Computed values

Task: estimate the DFT (PBEsol) result for a (1 0 0)-oriented surface of cadmium mercury sulfide (Cd2HgS3) (Cmc21) (d_slab = 6.2 Å).
Answer: electron affinity 4.25 eV

Task: estimate the DFT (PBEsol) result for the (001) surface of ZnGeO3 (Pnma) (5.0 Å film).
Answer: electron affinity 5.14 eV

Task: estimate the DFT (PBEsol) result for the (11-20) surface of CsLaSTe (R3m) (8.9 Å film).
Answer: electron affinity 2.18 eV

Task: estimate the hybrid DFT (HSE06) result for the (100) surface of NaAsS2 (C2/c) (13.2 Å film).
Answer: electron affinity 3.20 eV

Q: What does DFT (PBEsol) give for a (0 1 0)-oriented surface of lead tin telluride (PbSn2Te3) (Immm) (d_slab = 6.3 Å)?
A: The electron affinity is 3.40 eV.

Task: estimate the rVV10 result for a two-dimensional crystal of ordered W0.75Mo0.25STe (Cm) (number of layers: 2).
Answer: electron affinity 3.97 eV

Q: What does optB88-vdW give for the (100) surface of CaTiN2 (Pmmn) (7.2 Å film)?
A: The electron affinity is 2.34 eV.

Task: estimate the r2SCAN+rVV10 result for a two-dimensional crystal of hafnium zirconium tin selenide (HfZrSnSe6) (R3) (number of layers: 2).
Answer: electron affinity 5.72 eV